DFT results

Q: What does PET-OMat-S (machine-learned potential) give for MnNi3Pd2Pt2 [I4mm, No. 107] (1 + 1 superlattice)?
A: The formation energy per atom is -0.14 eV atom⁻¹.

Q: What does DFT (LDA) give for purple plague (AuAl2) [Fm-3m] (remark: doubtful: it includes the strain energy of another functional's geometry)?
A: The formation energy per atom is -0.45 eV atom⁻¹.
Experiment gives it a formation enthalpy of -30.2 kcal/mol (298 K).

Q: What does r2SCAN+SOC give for Sc3BiSbTe [P2/c] (2 + 2 superlattice) (remark: doubtful: it includes the strain energy of another functional's geometry)?
A: The formation energy per atom is -1.11 eV atom⁻¹.

Q: What does BLYP give for Bi2Ru3Ti2 [R3m, No. 160] (remark: doubtful: it includes the strain energy of another functional's geometry)?
A: The formation energy per atom is -0.05 eV atom⁻¹.